Simulation summary

Ru5ZnSi4 (P4/mmm) was studied in DFT-r2SCAN (remark: metallic, and in good metals electrons carry most of the heat), where its bulk over shear modulus equals 2.62, its longitudinal sound speed equals 6.40 km/s, its transverse sound speed equals 3.22 km/s, its mean sound speed equals 3.61 km/s, its Debye temperature equals 463 K and its minimum lattice thermal conductivity equals 1.3 W/(m K).